Calculations on AlGaInN3 (No. 24) with HSE06 (remark: doubtful: it includes the strain energy of another functional's geometry) yield a total energy with respect to the Pmm2 configuration with 60% unlike-atom pairs of -6.344 meV atom⁻¹.